Formula; Symmetry; System; Theory; Remark; Result
tricobalt nitride; P6_322; N-site P, 1/6 substitution; LDA; -; "density of states within about 0.4 eV of the Fermi level 1.319 states/eV per atom; spin polarisation near the Fermi level -34.49 %; net spin moment of the cell 12.33 μB; largest spin moment on one atom 0.761 μB"
Rb2IrO2F4(110) slab; C2/m; 15.5 Å thick layer; GGA-PBEsol; -; net moment 0.11 μB per atom
Ti2FeAl3; P63/mmc; (10-10) surface, 13.1 Å film; GGA-PBEsol; -; "mean distance to the nearest neighbour 2.571 Å; distance between the film's outermost nuclei 11.91 Å; shortest distance between two atoms 2.433 Å"
ordered MoSi0.5Ge1.5(010) slab; Cm; 6.5 Å thick layer; r²SCAN; -; surface energy 2.25 J/m²
Ba2CoAgN; P4/mmm; neutral Co vacancy, 30-atom cell, chemical potentials of the pure elements; r²SCAN; doubtful: the cells may be in different spin or electronic states, so their differences needn't come from the stated change; defect formation energy 0.63 eV
RbMgAuTe2; C2/m; neutral Mg vacancy, 30-atom cell, from the pure elements; GGA-PBEsol; -; defect formation energy 2.30 eV
CaAgAsO4; Cmcm; -; r²SCAN; -; "lattice constant a 5.834 Å; lattice constant b 9.412 Å; lattice constant c 7.068 Å"
MnFe9CoPt; P4mm; Fe-site Ag (site 2 of 6), 1/18 substitution; LDA; doubtful: it includes the strain energy of another functional's geometry; substitution energy 1.88 eV
Ir3Al4(0001) slab; R-3m; 20.2 Å thick layer; GGA-PBEsol; -; surface energy 1.74 J/m²
Co5Pd(110) slab; P4/mmm; 3.6 Å thick layer; PBEsol+DMFT; -; "largest lasting moment of a d shell in the paramagnet 1.429 μB; largest instantaneous moment of a d shell 1.820 μB; mass enhancement of the quasiparticles 4.185"
Rh6PtGa; C2/m; neutral Ga antisite on the Rh site (next to 2 Ga, 2 Pt and 8 Rh), 32-atom simulation cell; GGA-PBEsol; -; density of states within about 0.4 eV of the Fermi level 1.137 states/eV per atom
Bi2Si3O9; P6_3/m; Bi-site Er, 1/4 substitution; CAM-B3LYP; -; "calculated gap between filled and empty levels 8.081 eV; net spin moment of the cell 3 μB; largest spin moment on one atom 2.958 μB"